Cu (space group Fd-3m, No. 227) by LDA -> near-Fermi-level density of states (DOS, window half-width ≈ 0.2 eV) 0.324 states/eV per atom
Ag₂Cu₃AuSn₂ intermetallic (space group Pm, No. 6), (001) biaxial strain, ε_∥ = +1%, ε_⊥ = 0 by PBE -> near-Fermi-level density of states (DOS, window half-width ≈ 0.2 eV) 0.294 states/eV per atom, energy relative to the unstrained structure 2.459 meV/atom, mean in-plane normal stress in the tension-positive convention 2.185 GPa